HfSnSeS3, sheet | PBE | ionization energy 6.44 eV
WMoSSe3, 2D form | PBEsol (remark: doubtful) | ionization energy 5.21 eV
WMoTe4, 2D form, uniaxial ΔL/L0 = +0.75% along the in-plane direction orthogonal to a shortest lattice vector | PBE | ionization energy 4.78 eV
GaTe, sheet, +3% uniaxial strain in its plane, at right angles to a shortest lattice vector | HSE06 | ionization energy 5.68 eV
SnSb2Te4, sheet, +3% biaxial strain in its plane | LDA | ionization energy 5.22 eV
AlCl3, sheet | PBE | ionization energy 7.95 eV
CrOBr, 2D form, both in-plane lattice constants changed by -3% | r2SCAN | ionization energy 5.55 eV
BiSbTe3, 2D form, both in-plane lattice constants changed by -1.5% | PBE+D3(BJ) | ionization energy 4.92 eV
HfSeO, 2D form, both in-plane lattice constants changed by +0.5% | PBE (remark: doubtful) | ionization energy 3.75 eV
CaSnO2, sheet | PBE | ionization energy 3.82 eV
SnGeO2, 2D form, uniaxial ε = +2.4% along the shortest lattice translation | PBEsol | ionization energy 5.43 eV
SnO, 2D form, uniaxial ε = +4.8% along the shortest lattice translation | PBE | ionization energy 5.32 eV
ZrSe3, 2D form, both in-plane lattice constants changed by +0.8% | optB86b-vdW | ionization energy 5.48 eV
In5GaSe6, sheet, +4.8% biaxial strain in its plane | TPSS | ionization energy 5.80 eV
Mg2SnBr6, 2D form, both in-plane lattice constants changed by +3% | PBE | ionization energy 6.61 eV
NiClI, 2D form, both in-plane lattice constants changed by +1% | HSE03 (remark: doubtful) | ionization energy 6.60 eV